crystal, symmetry, system, theory, remark, calculated band-gap energy [eV], measured
LuAlH4F2, I4/mmm, -, HSE12s, -, 4.01, -
Al3BNP3, Cm, +1% biaxial strain in the (010) plane, revM06, -, 2.27, -
PbGe3Te4, R-3m, -, r2SCAN, -, 0.49, -
PdNiInSn, P4mm, "-3.6% uniaxial strain along [001], other dimensions held", SCAN, -, 0.00, -
NiCuIn2, P-6m2, -, LDA, -, 0.00, -
Sc4FeAl3, P4/mmm, +2.4% equibiaxial strain in (001), LDA, -, 0.00, -
wurtzite CdSe, P63mc, +2.25% shear strain between [0001] and [11-20], HSE06, -, 1.50, "unstrained CdSe (hexagonal, P63mc): band gap = 1.7 eV"
scheelite-type gadolinium(III) arsenate, -, -, r2SCANh, -, 5.88, -
CoAl2SO8, Cmmm, -1.6% equibiaxial strain in (001), PBEsol, -, 0.00, -
CuZn4O5, Immm, -, BEEF-vdW, -, 0.00, -
NbMo2O8, C2/m, -, HSE06, -, 0.00, -
C5H8O3S2, P21/c, P = 2 GPa, LDA, -, 2.76, -
Ga4AlBP4Sb2, Cm, -, HSEsol, -, 1.43, -
Pb2CdTe3, I4/mmm, on the lattice of Hg2CdTe3, HSE06, -, 0.00, -
Cr3As2O8, P-1, -, GW (G0W0 from HSE06), not the ground state, 3.94, -
Pd2CoNiSb8, P-1, -0.75% equibiaxial strain in (001), HSE06, -, 0.00, -
Cd5HgS5Te, P3m1, -, revTPSS, -, 0.00, -
nickel monoxide, Pca21, in the SnO lattice, rev-vdW-DF2, -, 0.00, "unstrained NiO (phase not stated): band gap = 3.7 eV (from high-temperature measurements, conductivity and photoconductivity)"
Pb3ZnSSe3, Amm2, at 2 GPa, M11, -, 4.98, -
CaCoF6, R-3m, in the BaCoF6 lattice, HISS, -, 3.42, -
Cs2Rb2Au2PAs, Pm, -, OFR2, -, 0.91, -
Mn2NiMg3, P4/mmm, on the lattice of Mn2NiAl3, BLYP, -, 0.00, -
Nb2Ti4Mo3, P-3m1, -, MS-B86bl, -, 0.00, -
Pb2Al2O5, Immm, -, evGW0@PBEsol, -, 3.61, -